compound & case & method & remark & result \\
\hline
V_O + S near the interface of a-Al₂O₃ on a-InGa₃Zn₂O₈ & at a depth of 0.7 Å in amorphous Al₂O₃ from interface 1 & HSE06 & one site in one model; the passivant doesn't stay bonded at the defect; the defect moves or rebonds away from this site; includes a wider rearrangement of the stack; an unsure charge correction; its depth differs with its charge; this method missed its lab check & +6/+2 trap level above the valence band edge of amorphous InGa₃Zn₂O₈ 1.68 eV \\
Sn on Ga's site near the interface of amorphous HfO2 on amorphous InGa3Zn2O8 & 1.2 Å into the amorphous InGa3Zn2O8 from interface 1 & r2SCAN & one site in one model; one charge is only metastable; includes a wider rearrangement of the stack; the same calculation in HSE06 missed its lab check & +1/0 trap level above the valence band edge of amorphous InGa₃Zn₂O₈ 3.66 eV; +1/-1 trap level above the valence band edge of amorphous InGa₃Zn₂O₈ 2.92 eV \\